Formula & Symmetry & Method & Result \\
\hline
CaH$_{9}$KRe & Pnma & r2SCAN & CIE L* 48; color coordinate a* 13; color parameter b* 16; C* 21 \\
C$_{7}$H$_{9}$CuMo$_{3}$N$_{5}$O$_{10}$ & P2$_{1}$/m & HSE06 & computed VBM–CBM gap 2.72 eV \\
Pd9Au2Zn & P4/mmm & r2SCAN & bulk modulus B 175 GPa \\
CoGa$_{2}$NiRh$_{4}$ & P4/mmm & r2SCAN & C$_{abs}$/V of a small sphere in water (400–700 nm) 11 μm²/μm³; C$_{abs}$/V of a small sphere in water (700–1350 nm) 3.4 μm²/μm³ \\
TlAgMnBr6 & P312 & r2SCAN+U+rVV10 & resistivity × MFP, worst axis 311 ×10⁻¹⁶ Ω m² \\
Ag$_{3}$Cs$_{4}$F$_{12}$K & I4/mmm & r2SCAN & m*$_{DOS}$ (electrons) 3.5 m₀; 300 K effective density of conduction-band states N$_{C}$ 1.6e+20 per cm³; energy distance to the next-lowest conduction band with the same spin orientation 0.07 eV; hole effective mass 2.2 m₀; effective hole mass for density of states calculations 5.2 m₀; valence band effective density of states N$_{v}$ at 300 K 3e+20 per cm³ \\
B$_{4}$Ir$_{2}$Rh$_{3}$Sr$_{2}$ & Fmmm & r2SCAN & C$_{abs}$/V of a small sphere in water (400–700 nm) 17 μm²/μm³; C$_{abs}$/V of a small sphere in water (700–1350 nm) 5.4 μm²/μm³ \\
K$_{2}$PuS$_{6}$U & P2$_{1}$/c & r2SCAN+rVV10 & ΔH$_{f}$ -1.54 eV per atom \\
F$_{2}$LaNdS$_{2}$ & P4mm & r2SCAN & Nd–F nearest-neighbor distance 2.54 Å; La–F nearest-neighbor distance 2.57 Å; Nd–S nearest-neighbor distance 2.91 Å \\
ScTiGe4 & Amm2 & r2SCAN & C$_{44}$ 71.9 GPa; C$_{55}$ 81.3 GPa; C$_{66}$ 95.7 GPa \\
Ba2Ga3Bi2 & C2/m & r2SCAN+rVV10 & ⟨q$_{Bader}$⟩(Ba) 1.24 e; ⟨q$_{Bader}$⟩(Ga) -0.25 e; ⟨q$_{Bader}$⟩(Bi) -0.87 e \\
Au2TiAl & P4/mmm & r2SCAN & real relative permittivity (n² − k²) at 633 nm 3.5; imaginary permittivity ε″ at 633 nm 20 \\